* bare Ge(100) in the p(2×2) buckled-dimer reconstruction, O atom (in MoO2; bonded to Mo) of the adsorbed product of the step MoO2Cl* → MoO2* + Cl* (earlier: MoO2Cl2 dissociates at its bond to Cl), areal coverage of 0.78 per square nanometer: r²SCAN+rVV10 (remark: the product may have lower forms) length of the O–Mo bond 1.69 Å, perpendicular height above the outermost heavy atom of the adsorbate-free substrate 0.6 Å
* adsorbate-free cubic-phase TaN(100) with structural distortion, O atom (bonded to Mo, and to Ta of the surface) of intact adsorbed MoOCl4, areal coverage of 0.65 per square nanometer: r²SCAN+rVV10 (remark: the thin slab distorts; the surface is metastable, as it has a lower form; partly dissociated, with a bond stretched by over 18%; at best metastable, as a reacted form is lower) length of the O–Mo bond 2.02 Å, O–Ta(surf) bond length 1.85 Å, perpendicular height above the outermost heavy atom of the adsorbate-free substrate 1.6 Å
* adsorbate-free (111) surface of CoSi2 with Si/Co/Si as its top three atomic layers, O atom (in Cl2MoO; bonded to Mo, and to Si and Co of the surface) of reacted MoOCl4 (split into Cl2MoO (on Co and Si), Cl (on Si) and Cl (on Co and Si)), areal coverage of 0.91 per square nanometer: r²SCAN+rVV10 (remark: other products may be lower) length of the O–Mo bond 1.99 Å, O–Si(surf) bond length 1.69 Å, O–Co(surf) bond length 1.96 Å, perpendicular height above the outermost heavy atom of the adsorbate-free substrate 1.1 Å
* OH-terminated Si(111) (one OH per surface Si atom), O atom (in Cl2MoO2; bonded to Mo, and to 2 Si of the surface) of reacted MoO2Cl2 (split into Cl2MoO (on O) and O (on Si)), areal coverage of 0.87 per square nanometer: r²SCAN+rVV10 (remark: an idealized termination; other products may be lower) length of the O–Mo bond 2.30 Å, closest O–Si contact distance to the surface 1.68 Å, maximum O–Si bond distance to the substrate 1.72 Å, perpendicular height above the outermost heavy atom of the adsorbate-free substrate -1.2 Å